First-principles data

Th3O2S3 (space group I4/mmm)
functional: r2SCAN+rVV10
mean atomic volume: 21 Å³ per atom

chalcopyrite beryllium silicon nitride, carriers: holes
functional: full matrix elements in PBEsol, on HSE06's bands
hole mobility calculated with full matrix elements: 76 cm²/Vs